We ran r2SCAN+D3(BJ) on sulfur (C2/c) (-1.5% biaxial strain in the (100) plane) and found that its m_h* (harmonic average over directions) is 2.011 m_e, its elastic strain energy is 0.696 meV/atom and its ⟨σ_∥⟩ (tension positive) is -0.241 GPa. When alpha-silver gallium oxide (+0.8% uniaxial strain along [0001]) is calculated with WC (remark: doubtful), the m_h* (harmonic average over directions) is 0.690 m_e. We ran PBEsol+D3(BJ) on C4H8N2O2Se (P-1) (-1% biaxial strain in the (010) plane) (remark: doubtful: the cell may not be fully relaxed) and found that its m_h* (harmonic average over directions) is 3.734 m_e. We ran rev-vdW-DF2 on PbAs2S4 (R-3m) and found that its m_h* (harmonic average over directions) is 1.372 m_e, its VRH shear modulus G is 27.54 GPa, its polycrystalline Young's modulus (Hill) is 68.05 GPa, its single-crystal elastic constant C11 is 103.0 GPa and its single-crystal elastic constant C12 is 32.90 GPa. When SnPt2S3Se3 (P3m1) (-2.4% biaxial strain in the (0001) plane, other dimensions held) is calculated with EV93, the m_h* (harmonic average over directions) is 0.612 m_e. When LiAgSc2Se4 (I-4) is calculated with TASK (remark: doubtful), the m_h* (harmonic average over directions) is 2.103 m_e. We ran DFT-PBEsol on PbCd3SeTe3 (Pmm2) (+1% biaxial strain in the (001) plane) (remark: doubtful) and found that its m_h* (harmonic average over directions) is 0.765 m_e. We ran DFT-PBEsol on Bi2InS4I (C2/m) (+1.5% biaxial strain in the (001) plane) (remark: doubtful) and found that its m_h* (harmonic average over directions) is 0.786 m_e. When BaCdNH (P63mc) is calculated with HLE17, the m_h* (harmonic average over directions) is 1.710 m_e and the median photon energy of the optical transitions is 4.774 eV. When C14H24Sn2 (C2/m) is calculated with rVV10 (remark: doubtful), the m_h* (harmonic average over directions) is 2.455 m_e. We ran GLLB-SC on CsBe4As3 (P4/mmm) (-1.5% uniaxial strain along [001]) and found that its m_h* (harmonic average over directions) is 0.307 m_e. When CB4Cl6O (R3m) (at 1 GPa) is calculated with rMS-RPBEl (remark: doubtful), the m_h* (harmonic average over directions) is 6.422 m_e.